Computed values

formula	symmetry	case	method	computed band gap [eV]
ordered Sc0.6In0.2Ga0.2N	No. 44	-	hybrid DFT (HSE06)	2.14
LiSb3O4Br2	No. 38	biaxial ε∥ = -2%, (100) plane	MS1	1.80